Simulation summary

Q: What does r²SCAN give for WB4 (P63/mmc)?
A: The ΔEf is -0.24 eV per atom.

Q: What does r²SCAN+rVV10 give for Zn2BeTe2Se (Cmc21, orthorhombic)?
A: The shear modulus of elasticity is 32 GPa and the Young modulus is 81 GPa.

Q: What does GGA-PBEsol give for an ordered Hf0.5Ti0.5Nb(210) slab (F-43m, cubic)?
A: The WF is 3.88 eV.

Q: What does r²SCAN give for CoNi3Be4 (Im-3m, cubic)?
A: The ρ(300 K) is 3.7 μΩ-cm.